## trigonal WAlN₂ (P3m1)
DFT (LDA) results
electronic DOS in a window of about ±0.4 eV centered on the Fermi energy: 0.544 states/eV per atom

## trigonal Hf₂SSeTe₂ (P3m1)
DFT (LDA) results
electronic DOS in a window of about ±0.4 eV centered on the Fermi energy: 0.233 states/eV per atom

## trigonal HfTiTa₂Nb₂C₆ (P3m1), periodic 1/1 multilayer
revPBE results
electronic DOS in a window of about ±0.4 eV centered on the Fermi energy: 0.304 states/eV per atom

## tetragonal Mn₆AgZnN₂ (P4/mmm)
DFT (PBE) results
electronic DOS in a window of about ±0.4 eV centered on the Fermi energy: 0.836 states/eV per atom
near-EF spin polarization: -12.98 %
maximum local spin moment: 3.143 μB

## cubic Mg₃Sb₂As₄ (P-43m)
r²SCAN+SOC results
electronic DOS in a window of about ±0.4 eV centered on the Fermi energy: 0.233 states/eV per atom

## SrNaHg2 (Fm-3m)
DFT (LDA) results
electronic DOS in a window of about ±0.4 eV centered on the Fermi energy: 0.737 states/eV per atom

## PtPdGe2 (Pmc21)
LDA (VWN) results
electronic DOS in a window of about ±0.4 eV centered on the Fermi energy: 0.296 states/eV per atom

## cubic TiFeSn (F-43m)
DFT (r2SCAN) results
remark: doubtful
electronic DOS in a window of about ±0.4 eV centered on the Fermi energy: 0.599 states/eV per atom
near-EF spin polarization: -17.38 %
maximum local spin moment: 2.350 μB

## monoclinic Ta₂ZrNbSi₃Ge (Pm), periodic 1/1 multilayer
LDA+SOC results
electronic DOS in a window of about ±0.4 eV centered on the Fermi energy: 0.501 states/eV per atom

## Cd4SSe2Te (Pmmm)
DFT (PBEsol) results
electronic DOS in a window of about ±0.4 eV centered on the Fermi energy: 0.237 states/eV per atom

## orthorhombic TaWCN (Pmm2)
DFT (PBEsol) results
electronic DOS in a window of about ±0.4 eV centered on the Fermi energy: 0.119 states/eV per atom

## hexagonal SrPtAl (P-6m2)
DFT (PBE) results
electronic DOS in a window of about ±0.4 eV centered on the Fermi energy: 0.605 states/eV per atom